First-principles data

amorphous SiO₂ surface with an OH density of 4.1 nm⁻², reaction BuPO3H2 → O2P(OH)Bu* + H* (by O-H scission, opening one of the surface's Si-O bonds; BuPO3H2 = butylphosphonic acid), 1.45 nm² supercell, gas pressure 10 Pa by transition-state theory on HSE06-D3(BJ)//r²SCAN+rVV10 (remark: r2SCAN+rVV10 missed its lab check on sticking probabilities; an unconfirmed saddle; one patch of a glass that a learned potential made; the product can fall back, so it assumes a further step that takes 1 s; the slab has a lower form; with estimated vibrations) => log10 of the net turnover frequency in s⁻¹ at 150 °C, neglecting competing reactions -2.8, log10 of the net turnover frequency in s⁻¹ at 250 °C, neglecting competing reactions -3.2, log10 of the net turnover frequency in s⁻¹ at 350 °C, neglecting competing reactions -5.4, log10 of the net turnover frequency in s⁻¹ at 450 °C, neglecting competing reactions -7.0